Formula	Symmetry	Case	Theory	Remark	Result
layered hexagonal phase of AlN containing zinc at 16.7% and vanadium at 8.33% of the cation sites, constrained to stay flat	-	stress-free, Al36Zn8V4N48 SQS supercell, one configuration	HSE06 on r2SCAN+rVV10 geometries	not checked against measurements	highest filled level relative to the wurtzite phase's (aligned at the anions) 0.59 eV; lowest empty level relative to the wurtzite phase's (aligned at the anions) -0.45 eV
amorphous-phase Ir35Si65	-	melt-and-quench method	r2SCAN on PBEsol geometries	a learned potential made the glass	density of states at the Fermi level 0.23 states/(eV atom)
otherwise hydrogen-terminated 4H-SiC(000-1) surface with steps one bilayer high	-	reaction F* + H* → HF(g) (recombinative desorption) at an atom of a step's edge and a top atom bonded to it (Si-F and C-H), cell cross-section 2.62 nm² parallel to the surface	transition-state theory on rev-vdW-DF2//r2SCAN+rVV10	r2SCAN+rVV10 missed its lab check on barriers; the products lie above the transition state; the saddle may be that of another motion	log10 of the rate constant of crossing the barrier in s⁻¹ (1100 °C) 0.4; log10 of the rate constant of crossing the barrier in s⁻¹ (1350 °C) 2.5; log10 of the rate constant of crossing the barrier in s⁻¹ (1600 °C) 4.1
anatase TiO2 with 1 Al for Ti and 1 V for Ti in 16 formula units	-	lowest arrangement found, stress-free, space group P1, the ideal anatase cell's axes a ≤ b, single domain at 0 K and fixed strain	LDA	the same calculation in r2SCAN+rVV10 missed its lab check; the cell is polar, so this may be a frozen ferroelectric's response	mean static permittivity 42.3; static permittivity along a 51.6; static permittivity along b 46.1; static permittivity along c 29.2
P in place of one Cu atom in the top plane of the Cu(111) surface	-	-	RPBE on rescaled rev-vdW-DF2 geometries	the same calculation in rev-vdW-DF2 missed its lab check on pure metals	substitution energy (P taken from gaseous PH3 minus 3/2 H2, Cu returned to solid Cu) -0.45 eV; segregation energy (from the like site 4.1 Å deep, negative if this site is favored) -0.78 eV
reaction [Hg(NH3)5]²⁺ + NH3 ⇌ [Hg(NH3)6]²⁺ in aqueous solution	-	-	LC-ωPBE-D3(BJ)/SMD//B3LYP-D4 with no outer waters	the same calculation in ωB97M-V/SMD missed its lab check; the method's mean absolute error on like measurements is 8.8 log units	log10 of the binding constant at 25 °C -2.9
an extra H atom in amorphous W2N	-	mean over cells, at the most stable site	r2SCAN	a learned potential made the glass	distance from H to the nearest host atom 1.60 Å; coordination number of H 2.3
amorphous indium gallium zinc oxide with an atomic ratio of In:Ga:Zn = 2:2:1	-	O atom (bonded to 1 In, 1 Ga and 1 Zn at 1.81 to 2.11 Å), defect-free, melt-quenched sample 3	r2SCAN with semicore states	such values missed their lab check; a learned potential made the glass	quadrupole coupling C_Q of ¹⁷O 4.60 MHz
otherwise H-covered Si(001)-2×1, with its top three layers of Ge	-	reaction Cl* + H* → HCl(g) (recombinative desorption; both atoms leave one Ge atom) with both atoms from the first of two neighbouring top atoms that aren't dimerised (GeH-Cl and GeH-H), cell cross-section 2.36 nm² parallel to the surface	transition-state theory on ωB97M-V//r2SCAN+rVV10	r2SCAN+rVV10 missed its lab check on barriers	log10 of the rate constant of crossing the barrier in s⁻¹ (400 °C) -1.7; log10 of the rate constant of crossing the barrier in s⁻¹ (600 °C) 1.9; log10 of the rate constant of crossing the barrier in s⁻¹ (800 °C) 4.1; log10 of the rate constant of crossing the barrier in s⁻¹ (1000 °C) 5.7
t-HfO2 (101) slab in vacuum (P42/nmc, 6 cation layers)	-	indexed on a 3.6 × 3.6 × 5.2 Å cell, bare, doped with 1 La for Hf and 1 F for O per 45 Å² cell, dopants in the second cation layer	one-shot HSE06 on r2SCAN+rVV10 orbitals and geometries	not checked against measurements; the doped film is only metastable	solution energy (taking up hexagonal La2O3 and HF and giving off monoclinic HfO2 and H2O) -1.237 eV per La
hydroxylated α-cristobalite SiO2(101) with 4.9 single silanols per nm²	-	reaction O-HfCl3* + Me2NNH2 → O-HfCl2(NHNMe2)* + HCl (co-reactant's ligand exchange; following O-H* + HfCl4 → O-HfCl3* + HCl; the grafted Hf is bonded to one O and one OH of the surface), cell cross-section 1.63 nm² parallel to the surface	transition-state theory on ωB97M-V//r2SCAN+rVV10	r2SCAN+rVV10 missed its lab check on barriers; a barrierless path may exist; a lower path may exist; the products lie above the transition state; the saddle may be that of another motion	log10 of the rate constant of crossing the barrier in s⁻¹ (from the adsorbed state, 400 °C) 7.1
monoclinic (P21/c) HfO2 with Lu on 12.5% of the cation sites and Ta on 12.5% of the cation sites	-	stress-free, one quasi-random Hf24Lu4Ta4O64 cell	r2SCAN	not checked against measurements	mean optical permittivity 4.62
cubic diamond (carbon)	-	Na_C, lowest-energy structure taken separately for each charge	r2SCAN	-	relaxation volume (charge 0) 10.5 Å³; slope of the formation energy with tensile biaxial strain in the (001) plane (charge 0) -528 meV/%; slope of the formation energy with tensile strain under uniaxial stress along [110] (charge 0) -261 meV/%
Ga2O3 in the amorphous state	-	Ga atom (bonded to 5 O; 3.90 Å from the defect) at interstitial H (charge -1; as a hydroxyl; nearest metals Ga at 2.3 Å, Ga at 2.5 Å, Ga at 2.6 Å, Ga at 2.9 Å and Ga at 3.2 Å)	LAK on r2SCAN geometries	such values missed their lab check; a learned potential made the glass; metals trap two of the electrons, and in HSE06 such forms are almost never as stable as charge +1; includes a lasting rearrangement of the glass	quadrupole coupling C_Q of ⁷¹Ga -13.8 MHz
molybdenum mononitride	Pnma	interstitial Ru diffusion, cell edges ordered b < c < a	RPBE on r2SCAN geometries	not checked against measurements; the perfect host can distort, which makes this less sure	migration barrier (along [010]) 2.48 eV; migration barrier (within the (001) plane) 2.62 eV; migration barrier (in all three dimensions) 2.72 eV; solution energy at the highest saddle (against bulk Ru) 9.11 eV
tantalum	Im-3m	1/2⟨111⟩ edge dislocation, slip vector 1/2⟨111⟩ on (110), line sense along ⟨112⟩, dipole configuration with 25 Å between the two cores	PBEsol	not checked against measurements	lowest change in an atom's Voronoi volume from the bulk (at the core) -3.7 %; highest change in an atom's Voronoi volume from the bulk (at the core) 11.0 %; width holding 25% to 75% of the edge component's slip 7.2 Å